Crystal  Symmetry  System  Functional  Remark  Result
CH<sub>3</sub>C(O)<sub>2</sub>CHC(CH)O + O → CH<sub>3</sub>C(O)<sub>2</sub>CC(CH)O + OH reaction with all species adsorbed on Ru(10-15)  -  -  RPBE//rev-vdW-DF2  not checked against measurements  ΔE<sub>rxn</sub> (species adsorbed separately) 0.20 eV
sapphire (Al<sub>2</sub>O<sub>3</sub>)  -  In interstitial migration, path: the lowest for long-range travel along one line, charge +1  DFT-PBEsol  a rival form or path lies close; not checked against measurements  lowest eigenvalue of the saddle-point elastic dipole tensor relative to the orientation-averaged ground state (positive for lattice expansion) -12.4 eV; middle eigenvalue of ΔP = P<sub>saddle</sub> − ⟨P<sub>ground</sub> state⟩, with ⟨ ⟩ the average over orientations (positive for lattice expansion) 4.3 eV; highest principal value of the activation elastic dipole tensor (saddle point minus orientation-averaged ground state, positive for expansion) 21.1 eV
diamond-cubic Ge  Fd-3m  Al on Ge's site next to P on Ge's site, at the measured lattice, charge 0, atom: Al with 1 P at 2.41 Å and 3 Ge at 2.45 to 2.46 Å, part of the defect  r2SCAN ΔSCF  such values missed their lab check, which had only other elements; one k-point can split like atoms by about 0.3 eV  Al 2p BE shift referenced to the aluminum-on-germanium defect with charge -1 0.67 eV; initial-state component of the Al 2p XPS chemical shift, referenced to aluminum substituting for germanium in the -1 charge state 0.62 eV; Al 2p XPS shift due to final-state effects (referenced to aluminum substituting for germanium in the -1 charge state) 0.05 eV
P42/nmc-phase Hf<sub>0.75</sub>Zr<sub>0.25</sub>O<sub>2</sub> whose cation sites are 12.5% Al and whose O sites are 3.12% vacant, the vacancies compensating the dopant  -  no applied stress, one SQS realization with cell contents Hf<sub>21</sub>Zr<sub>7</sub>Al<sub>4</sub>O<sub>62</sub>  DFT (LDA)  the same calculation in r2SCAN+rVV10 missed its lab check; the tetragonal cell is distorted, and is tetragonal only on average  mean static dielectric constant at fixed strain 29.4; lowest principal low-frequency permittivity at constant strain, electronic plus ionic 18.9; intermediate principal low-frequency dielectric constant at constant strain, ionic plus electronic 26.1; greatest principal value of the static relative permittivity tensor at zero strain change 43.3
Al(CH<sub>3</sub>O)(CH<sub>3</sub>)<sub>2</sub>···Si(CH<sub>3</sub>)(OSiH<sub>3</sub>)<sub>3</sub> product complex formed from Al(CH<sub>3</sub>)<sub>3</sub> and Si(OCH<sub>3</sub>)(OSiH<sub>3</sub>)<sub>3</sub> in the gas phase  -  singlet; second reactant: a molecular model of a methoxy group; surface modeled: silica  ωB97X-D3(BJ)  -  r_Al–C (bond cleaved in the reaction) 4.71 Å; Mayer bond order of the reaction's scissile Al–C bond 0.00; r_Si–O (bond cleaved in the reaction) 2.91 Å; Mayer bond order of the reaction's scissile Si–O bond 0.00; distance between the Al and O atoms that become bonded in the reaction 1.77 Å; aluminum-oxygen bond order from Mayer analysis for the bond that the reaction forms 0.80
Ag  -  cell and coordinates from the r²SCAN meta-GGA  DFT-r2SCAN  -  ballistic-limit conductance per cross-sectional area, current crossing the (001) plane 0.856 ×10¹⁵ S/m²; ballistic-limit conductance per cross-sectional area, current crossing the (110) plane 0.907 ×10¹⁵ S/m²; ballistic-limit conductance per cross-sectional area, current crossing the (111) plane 0.865 ×10¹⁵ S/m²
α-cristobalite SiO<sub>2</sub>(101) with 4.9 Q³ silanols/nm²  -  Si atom (in SiH2; bonded to 2 H, and to O and Si of the surface) of reacted SiH2 (turned into H3OSi (with OH from the slab, on Si)), surface coverage 0.61 nm⁻²  PBEsol ΔSCF on r2SCAN+rVV10 geometries  not checked against measurements; other products may be lower  Si 2p3/2 BE shift from Si with 2 bonded H neighbors in SiH<sub>2</sub> vapor -1.68 eV
acid-hydrolytic rupture of the Si–N linkage of SiH(OH)<sub>2</sub>-NHSiH<sub>3</sub> (a molecular model of silicon nitride) by H<sub>3</sub>O⁺ in aqueous media  -  associative pathway, 3 additional explicit waters, etchant concentration 1 mol/L  ωB97M-V/SMD//B3LYP-D4  this method missed its lab check; the vibrations don't confirm a saddle  relative Gibbs energy of TS1 (Si-O formation, 25 °C, separated reactants taken as zero) 38.1 kJ mol⁻¹
Si<sub>0.5</sub>Ge<sub>0.5</sub>(100)-(2×1), with one Cl on each dimer atom  -  etch step (*Si)2(*SiCl)GeCl + H(g) → (*Si)2GeHCl + *SiCl• (H• breaking the Ge-Si dimer bond, from the Ge side), 1.22 nm² cell, Ge site starting with one 2.16 Å bond to Cl and 2.40, 2.41 and 2.46 Å bonds to Si  rev-vdW-DF2//r2SCAN+rVV10  not checked against measurements; one random arrangement of the alloy; other bonds change too  reaction energy referenced to the separated reactants -1.58 eV
N on O's site in amorphous In-Ga oxide (In:Ga = 2:1)  -  at an O site originally bonded to Ga at 1.85 Å, Ga at 1.87 Å, In at 2.30 Å, Fermi level at the conduction band minimum, against ½N2 and ½O2  HISS  a learned potential made the glass; not checked against measurements, and a related check on crystals missed; one site in one model; may include the glass's own relaxation  formation energy in charge state +1 5.89 eV; formation energy in charge state -1 3.95 eV
Ti-doped t-HfO<sub>2</sub> (P42/nmc, 6.25% Ti on cation sites)  -  ε<sub>xx</sub> = ε<sub>yy</sub> = +1% referred to the polar phase's (111) plane, this phase's own lowest-energy orientation, one SQS realization, Hf<sub>30</sub>Ti<sub>2</sub>O<sub>64</sub>  DFT (LDA)  the same calculation in r2SCAN+rVV10 missed its lab check; the tetragonal cell is distorted, and is tetragonal only on average  ΔE vs. polar Pca21 film 51.7 meV per formula unit
(109)/[010] STGB in C11b MoSi<sub>2</sub>  -  -  DFT-r2SCAN  not checked against measurements  grain-boundary energy γ<sub>GB</sub> 1.948 J/m^2; areal excess volume 0.25 Å
aqueous cleavage of the Si-Si bond of SiH(OSiH3)2-SiH3 (a cluster model of silicon's native oxide) by water  -  neat H₂O, associative path, 3 added explicit H₂O  LC-ωPBE-D3(BJ)/SMD//B3LYP-D4  this method missed its lab check  Gibbs free energy of activation ΔG‡ at 25 °C for the greatest climb from the reactants or any previously reached minimum 112.3 kJ mol⁻¹; decadic logarithm of the Eyring–Polanyi rate per bond in s⁻¹ at 25 °C in neat water -6.9
P42/nmc-phase HfO<sub>2</sub> whose cation sites are 3.12% Co and whose O sites are 1.56% vacant, the vacancies compensating the dopant  -  no applied stress, one SQS realization with cell contents Hf<sub>31</sub>CoO<sub>63</sub>  DFT (LDA)  not checked against measurements  shortest pseudocubic lattice parameter 5.004 Å; pseudocubic lattice parameter b<sub>pc</sub>, with a<sub>pc</sub> ≤ b<sub>pc</sub> ≤ c<sub>pc</sub> 5.004 Å; pseudocubic long-axis length 5.091 Å
second transition state in the aqueous cleavage of the Si-Si bond of Si(OH)3-SiH3 (a cluster model of silicon) by OH⁻  -  no further explicit waters, etchant at 1 mol/L, associative path; at this point: Si-Si breaks  ωB97M-V/SMD//B3LYP-D4  -  WBI of the Si–Si bond to the leaving group 0.45; intrinsic atomic orbital (IAO) charge on the Si center 1.76 e; IAO atomic charge on the departing Si atom -0.13 e
4H-SiC  -  Li-on-Si substitution (Li<sub>Si</sub>), 1×10²⁰ cm⁻³ defects of charge -3 on quasi-cubic Si sites of the 4H lattice, ignoring scattering by free carriers  r2SCAN + T-matrix and Boltzmann transport  this method missed its lab check on dopants that give free carriers; the defect's scattering is probably a little low  in-plane (⊥ c) lattice thermal conductivity at room temperature 294 W/(m K); lattice thermal conductivity along the c axis at room temperature 250 W/(m K)
gaseous GaMe2(GeH3)  -  name: (germyl)dimethylgallium  ωB97X-D3(BJ)  -  E<sub>ZPE</sub> 2.573 eV
Al adatom on free-standing 1L 1H-MoS<sub>2</sub> with one top-face S atom exchanged for O  -  at the highest point of the minimum-energy path through the sheet  r2SCAN+rVV10  -  z coordinate relative to the sheet's mid-plane -1.03 Å; atoms-in-molecules (AIM) charge on Al 2.37 e; Al magnetic moment (Hirshfeld) 0.08 μ_B; total magnetic moment 1 μ_B; r<sub>min</sub>(Al–O) 1.84 Å; r<sub>min</sub>(Al–S) 2.09 Å
MoH<sub>2</sub>⁺(g) dissociating from its rearranged geometry to MoH⁺(g) and H(g)  -  -  ωB97M-V//ωB97X-D3(BJ)  not checked against measurements  E<sub>diss</sub> at 0 K 2.93 eV
MgO  -  interstitial N (N<sub>i</sub>)  DD-RSH-CAM  -  shortest N–O bond length, q = +3 1.38 Å; shortest N–O bond length, q = +1 1.21 Å; shortest N–O bond length, q = 0 1.31 Å; shortest N–O bond length, q = -1 1.43 Å
gas-phase reaction GeH3(vinyl) → GeH3 + vinyl  -  -  a collision-limit estimate on ωB97M-V//PBE0-D3(BJ)  not checked against measurements  maximum possible log10 k∞ at 200 °C, k∞ in s⁻¹ -20.6; maximum possible log10 k∞ at 300 °C, k∞ in s⁻¹ -13.8; maximum possible log10 k∞ at 400 °C, k∞ in s⁻¹ -9.0
wurtzite AlN with Sc on 33.3% of the cation sites  -  (0001) film at -1% biaxial strain, one quasi-random Al32Sc16N48 cell, single domain  r2SCAN+rVV10  -  clamped-ion piezoelectric stress constant e33 -0.58 C/m2; internal-strain contribution to the piezoelectric constant e33 2.74 C/m2; clamped-ion elastic constant C33 377 GPa
hydroxylated m-ZrO<sub>2</sub>(-111) with 4.5 bridging OH/nm²  -  reaction Hf(OtBu)4 → Hf(OtBu)3* + OtBu* (Hf(OtBu)4 = tetrakis(tert-butoxo)hafnium), cell footprint 1.33 nm²  HSE06-D3(BJ)//r2SCAN+rVV10  r2SCAN+rVV10 missed its lab check on barriers; a lower path may exist; crowded by its periodic images; includes a rearrangement of the surface; the saddle may be that of another motion  transition-state energy relative to the adsorbed state 1.08 eV
defect complex V_O + 2 F near the heterointerface of an amorphous HfO<sub>2</sub> film on amorphous In<sub>2</sub>O<sub>3</sub>  -  2.4 angstroms inside the In<sub>2</sub>O<sub>3</sub> (amorphous) from interface 1  DFT-HSE06  one site in one model; a lower structure may be missing; not checked against measurements  E<sub>b</sub> (positive = bound) vs. 2 isolated interstitial F atoms 5.8 Å into a-In<sub>2</sub>O<sub>3</sub>, E<sub>F</sub> at the VBM of a-In<sub>2</sub>O<sub>3</sub> -3.76 eV; binding energy relative to 2 separated F interstitials 5.8 Å deep in amorphous In<sub>2</sub>O<sub>3</sub> (positive for binding), with the Fermi level at the a-In<sub>2</sub>O<sub>3</sub> midgap 0.32 eV; E<sub>b</sub> (positive = bound) vs. 2 isolated interstitial F atoms 5.8 Å into a-In<sub>2</sub>O<sub>3</sub>, E<sub>F</sub> at the CBM of a-In<sub>2</sub>O<sub>3</sub> 1.54 eV